Relaxed structures from a DFT study of the reaction Ti(N(CH3)2)2Cl2* → Ti(CH3NCH2)(N(CH3)2)Cl2* + H* on Al-terminated γ-TiAl(110) precovered with 3.7 CH3CH(CH2)CH3 per nm²

They can include metastable forms and reference structures, such as a clean host or a free molecule. Learned potentials proposed many of the starting structures, and made any amorphous part.

A slab (Al48C20H45Ti36), relaxed in rev-vdW-DF2 with the first 48 atoms held:
149
Lattice="12.1905 0 0 -4.0635 11.2331 0 0 0 30" pbc="T T F"
Al 0 1.404 6
Al 4.064 1.404 6
Al 8.127 1.404 6
Al 0 4.212 6
Al 4.064 4.212 6
Al 8.127 4.212 6
Al 0 7.021 6
Al 4.064 7.021 6
Al 8.127 7.021 6
Al 0 9.829 6
Al 4.064 9.829 6
Al 8.127 9.829 6
Ti 2.032 0 7.404
Ti 6.095 0 7.404
Ti 10.159 0 7.404
Ti 2.032 2.808 7.404
Ti 6.095 2.808 7.404
Ti 10.159 2.808 7.404
Ti -2.032 5.617 7.404
Ti 2.032 5.617 7.404
Ti 6.095 5.617 7.404
Ti -2.032 8.425 7.404
Ti 2.032 8.425 7.404
Ti 6.095 8.425 7.404
Al 0 1.404 8.808
Al 4.064 1.404 8.808
Al 8.127 1.404 8.808
Al 0 4.212 8.808
Al 4.064 4.212 8.808
Al 8.127 4.212 8.808
Al 0 7.021 8.808
Al 4.064 7.021 8.808
Al 8.127 7.021 8.808
Al 0 9.829 8.808
Al 4.064 9.829 8.808
Al 8.127 9.829 8.808
Ti 2.032 0 10.212
Ti 6.095 0 10.212
Ti 10.159 0 10.212
Ti 2.032 2.808 10.212
Ti 6.095 2.808 10.212
Ti 10.159 2.808 10.212
Ti -2.032 5.617 10.212
Ti 2.032 5.617 10.212
Ti 6.095 5.617 10.212
Ti -2.032 8.425 10.212
Ti 2.032 8.425 10.212
Ti 6.095 8.425 10.212
Al 0.019 1.434 11.628
Al 4.066 1.425 11.634
Al 8.125 1.362 11.602
Al -0.007 4.238 11.616
Al 8.131 4.183 11.623
Al -0.008 7.02 11.621
Al 8.13 7.015 11.599
Al -0.006 9.827 11.614
Al 4.058 9.799 11.632
Al 8.133 9.833 11.578
Al 4.084 4.248 11.672
Al 4.062 7.014 11.724
Ti 2.014 0.043 12.963
Ti 6.149 2.781 13.037
Ti 10.168 2.765 12.982
Ti 10.088 5.6 13.013
Ti -2.071 8.438 12.992
Ti 6.17 8.407 13.023
Ti 6.171 11.211 13.02
Ti 2.041 2.917 13.056
Ti 6.221 5.606 13.116
Ti 1.99 11.175 13.057
Ti 1.963 5.653 13.18
Ti 1.941 8.4 13.169
Al 8.142 1.299 14.274
Al 4.009 1.433 14.348
Al -0.163 4.212 14.3
Al 4.149 9.808 14.29
Al 8.15 9.833 14.268
Al -0.13 9.882 14.316
Al 4.209 4.243 14.398
Al -0.258 7.017 14.369
Al -0.024 1.423 14.655
Al 8.111 4.135 14.682
Al 8.225 7.059 14.764
H 2.397 6.139 15.191
C 1.687 7.022 15.166
Al 5.112 6.955 15.154
H 2.343 7.948 15.184
H 9.411 2.799 16.424
H -0.185 7.023 16.402
H -1.935 9.068 16.498
C 0.578 1.375 16.595
H 6.201 2.46 16.578
C 8.757 3.682 16.567
C 0.935 6.995 16.557
H 10.194 0.225 16.689
H 1.206 0.468 16.696
H 1.279 2.227 16.697
H 0.76 4.825 16.739
H 9.452 4.506 16.825
C 8.22 7.148 16.796
H 4 8.588 16.771
H 0.892 9.155 16.862
C 4.749 7.792 16.958
H 7.738 6.204 17.104
H 7.503 7.945 17.062
H 5.692 8.364 17.064
H 7.385 1.325 17.27
C 1.157 5.682 17.31
H -1.918 6.686 17.31
C 1.204 8.242 17.398
C 6.831 2.264 17.46
H 2.226 5.486 17.475
C -2.23 8.818 17.53
C 10.759 0.227 17.636
H 11.131 2.341 17.606
H 2.267 8.348 17.633
C -0.467 1.414 17.717
C 7.798 3.417 17.735
H 5.105 5.125 17.741
C 9.473 7.375 17.653
H 7.248 10.506 17.688
H -3.043 9.507 17.814
H 7.192 4.324 17.889
H -1.381 9.029 18.197
H 6.167 2.085 18.322
H 0.645 5.704 18.284
H 3.364 6.839 18.301
C 4.427 7.122 18.306
H 0.645 8.191 18.343
H 10.034 0.23 18.466
C 5.218 5.845 18.569
H 6.288 6.067 18.684
H 9.088 2.182 18.984
C 8.563 3.147 19.04
C 0.207 1.465 19.095
C 9.196 7.061 19.13
H 0.886 2.329 19.171
H 9.318 3.923 19.238
H 0.805 0.554 19.267
H 8.827 6.034 19.263
H 4.021 9.034 19.298
H 4.878 5.351 19.494
H 8.429 7.748 19.526
C 4.621 8.123 19.453
H 5.678 8.43 19.517
H -2.087 7.182 19.745
H -0.537 1.54 19.905
H 7.878 3.108 19.903
H 4.335 7.686 20.423
